Calculations on Mg3Hf2 intermetallic in R-3m with PET-MAD-S 1.6 (machine-learned potential) (remark: without LO-TO splitting) yield a highest Γ-point phonon frequency of 247 cm^-1.
Calculations on the nickel silicide Ni5Si in Cmmm with r²SCAN (remark: doubtful; without LO-TO splitting) yield a highest Γ-point phonon frequency of 333 cm^-1.
Calculations on Co5Se8 in F-43m with GGA-PBEsol (remark: without LO-TO splitting) yield a highest Γ-point phonon frequency of 297 cm^-1.
Calculations on Ca5PdAg4 intermetallic in P4/mmm with GGA-PBEsol (remark: without LO-TO splitting) yield a highest Γ-point phonon frequency of 219 cm^-1.
Calculations on Fr2Se in Fm-3m with GAM (remark: without LO-TO splitting) yield a highest Γ-point phonon frequency of 72 cm^-1.
Calculations on ScClI2 in C2/m with PET-OMat-S+D3(BJ) (machine-learned potential) (remark: without LO-TO splitting) yield a highest Γ-point phonon frequency of 301 cm^-1.
With PET-OMat-S (machine-learned potential), we obtain for the yttrium nickel germanide Y2NiGe in P21/m (remark: without LO-TO splitting) a highest Γ-point phonon frequency of 185 cm^-1.
With PET-OMat-S (machine-learned potential), we obtain for SrAu2Zn2 intermetallic in P4/nmm (remark: without LO-TO splitting) a highest Γ-point phonon frequency of 167 cm^-1.
With MACE-MPA-0 (machine-learned potential), we obtain for Ag3Cu in R-3m (remark: without LO-TO splitting) a highest Γ-point phonon frequency of 210 cm^-1.
With PET-OMAD-S (machine-learned potential), we obtain for the lanthanum aluminum antimonide La6AlSb2 in P-62m (remark: without LO-TO splitting) a highest Γ-point phonon frequency of 259 cm^-1.
With GGA-PBEsol, we obtain for Rb2Na3Br5 in C2/m (remark: without LO-TO splitting) a highest Γ-point phonon frequency of 187 cm^-1.
Calculations on FeCo3Pd2 intermetallic in P-3m1 with GGA-PBEsol (remark: without LO-TO splitting) yield a highest Γ-point phonon frequency of 272 cm^-1.